First-principles data

We ran PBEsol on HSE06 geometries on the model's 3 In atoms bonded to three O and two As in the InAs in a stack of Al2O3 on InAs(001) (In-term.) (remark: atoms' shifts narrowly missed their lab check; one small model of the interface) and found that its average initial-state indium 3d core-level binding energy shift with respect to the mean line position within the InAs is -0.25 eV, its minimum In 3d binding-energy shift in the initial-state approximation, referenced to the mean line inside the InAs is -0.45 eV and its maximum indium 3d binding-energy shift neglecting final-state relaxation, relative to the InAs-interior mean is -0.13 eV.

We ran PBEsol on HSE06 geometries on the model's 2 In atoms bonded to three O and two P in the InP in a stack of HfO2 on In-terminated InP(001) (remark: atoms' shifts narrowly missed their lab check; one small model of the interface) and found that its average initial-state indium 3d core-level binding energy shift with respect to the mean line position within the InP is -0.32 eV, its minimum In 3d binding-energy shift in the initial-state approximation, referenced to the mean line inside the InP is -0.43 eV and its maximum indium 3d binding-energy shift neglecting final-state relaxation, relative to the InP-interior mean is -0.21 eV.

We ran PBEsol on HSE06 geometries on the model's 2 In atoms bonded to two As, one H and one O in the InAs in a stack of HfO2 on InAs(001) (In-term.) (remark: atoms' shifts narrowly missed their lab check; one small model of the interface) and found that its average initial-state indium 3d core-level binding energy shift with respect to the mean line position within the InAs is -0.32 eV, its minimum In 3d binding-energy shift in the initial-state approximation, referenced to the mean line inside the InAs is -0.33 eV and its maximum indium 3d binding-energy shift neglecting final-state relaxation, relative to the InAs-interior mean is -0.31 eV.